DFT results

ZrO2 (P42/nmc) (+3.6% uniaxial strain along [110], other dimensions held) was studied in DFT (LDA) (remark: doubtful), where its hole conductivity effective mass (directional harmonic mean) equals 1.306 m_e.
TlCu3O2 (R-3m) was studied in DFT-PBE, where its hole conductivity effective mass (directional harmonic mean) equals 0.401 m_e.